PBEsol, quasi-harmonic to first order predicts that CaSc4P4 (I4/mmm) has a mean linear thermal expansion at 300 K by PBEsol of 9.0 10⁻⁶/K, a mean linear thermal expansion from 300 to 1000 K by PBEsol of 9.9 10⁻⁶/K, a mean Grüneisen parameter at 300 K by PBEsol of 1.14 and a thermal pressure coefficient at 300 K by PBEsol of 2.06 MPa/K.
PBEsol, quasi-harmonic to first order gives cubic Pb2Hg2TmNa3 (Pn-3m) a mean linear thermal expansion at 300 K by PBEsol of 24.8 10⁻⁶/K, a mean Grüneisen parameter at 300 K by PBEsol of 1.70 and a thermal pressure coefficient at 300 K by PBEsol of 2.80 MPa/K.